Within r²SCAN, monoclinic Sc$_4$SbSeI$_4$ (P2/m) is found to have a net magnetization of 0.00 μB/atom. CaB3C (P4/mbm) was studied in r²SCAN, where its net magnetization equals 0.00 μB/atom.